DFT results

- monoclinic LiAgTa₂Te₆(010) slab (C2/m, monoclinic), 5.5 Å film: DFT-PBEsol ionization potential 4.83 eV